First-principles data

Task: estimate the DFT-PBEsol result for fcc nickel (non-spin-polarized).
Answer: energy with respect to the ferromagnetically initialized state 50.72 meV per Ni atom